Formula & Symmetry & System & Method & Remark & Result \\
\hline
Nb2AuC & R-3m & +1.5% biaxial strain in the (10-10) plane & HSE06 & without LO-TO splitting & highest zone-center phonon frequency 671 cm⁻¹ \\
Sr3AgPd2Zn3Ga3 & Cm & - & HSE06 & - & formation energy -0.48 eV per atom \\
Al$_2$NP & No. 156 & - & PBEsol & without LO-TO splitting & highest zone-center phonon frequency 644 cm⁻¹ \\
GaAu$_3$Sb$_2$ & No. 139 & - & SG4 & - & formation energy -0.03 eV per atom \\
BaSr3Ge2Se8 & Pm & - & PBEsol & - & formation energy -1.30 eV per atom \\
Lu$_2$AsTe & No. 160 & - & PBEsol & - & elastic Debye temperature 261.4 K \\
V$_2$TaGe$_6$ & No. 21 & - & PBEsol & - & bulk modulus 155 GPa \\
Al$_4$InPAs$_4$ & No. 160 & +2% isotropic strain within the (0001) plane & GW (G0W0 from r2SCAN) & - & calculated smallest direct gap 1.803 eV \\